First-principles data

Fe2Co9Pd [P3m1] (-1% uniaxial strain along [0001]) was studied in EAM (force field), where its energy relative to the unstrained cell equals 0.892 meV/atom and its uniaxial stress, positive in tension equals -2.487 GPa.